## (2×1)-reconstructed bare diamond(100) surface with unbuckled dimers, Cl atom (bonded to C of the surface) of reacted BCl3 (split into BCl2 (on C) and Cl (on C)), θ = 0.99 nm⁻²
r2SCAN on r2SCAN+rVV10 geometries results
remark: other products may be lower
Bader effective charge of chlorine in the ground state: -0.25 e
Cl Bader charge (core-hole state, incl. hole charge): 0.25 e
increase in the adsorbate's Bader electron population with the core hole (an overestimate of the charge transfer): 0.44

## H/Si(110) (1 ML, one H on each top Si), Cl atom (bonded to Si of the surface; one of 2 alike) of reacted Cl2 (split into 2 × Cl (on Si)), θ = 0.80 nm⁻²
r2SCAN on r2SCAN+rVV10 geometries results
remark: other products may be lower
Bader effective charge of chlorine in the ground state: -0.74 e
Cl Bader charge (core-hole state, incl. hole charge): 0.00 e
increase in the adsorbate's Bader electron population with the core hole (an overestimate of the charge transfer): 0.22
spread of the Cl 2p3/2 initial-state shifts across like atoms (highest minus lowest): 0.16 eV